HSE12s gives Hf5ScN5 [P-1] a D(E) averaged from about 0.4 eV below to about 0.4 eV above E_F of 0.268 states/eV per atom. OFR2 gives the (0001) Ag2Au7 surface [P-31m] (film thickness 14.2 Å) a computed band gap of 0.00 eV. HSE06@PBE gives a neutral O interstitial in K2GeF6 [P-3m1] (27-atom cell) a computed max. energy gap near E_F of 6.513 eV and a computed HOMO-LUMO gap of 6.513 eV. r²SCAN+rVV10 predicts that the Ba_K defect in PbCdKCs [Ama2] (with 25% barium) (remark: doubtful) has a net spin magnetisation per cell of 0.407 Bohr magnetons and a largest atomic spin magnetic moment of 0.033 Bohr magnetons. HISS gives an isolated sheet of Ta2HfSe6 [C2/m] (2-layer-thick film) a D(E) averaged from about 0.2 eV below to about 0.2 eV above E_F of 0.400 states/eV per atom. rev-vdW-DF2 gives the (11-20) ordered In0.75Ga0.25As surface [P3m1] (film thickness 6.3 Å) a VBM depth below vacuum of 5.34 eV. HSE06 gives LiGeBiTe3 [P3m1] an a of 4.303 Å, a unit cell dimension c of 10.72 Å, a density of 6.486 g cm⁻³, an average nearest-neighbor distance ⟨d_NN⟩ of 2.983 Å and a min. internuclear distance of 2.885 Å. PBEsol gives the neutral V_C defect (site 3 of 3) in Nb2TaTiC3 [R3m] (28 atoms/cell) a D(E) averaged from about 0.4 eV below to about 0.4 eV above E_F of 0.410 states/eV per atom.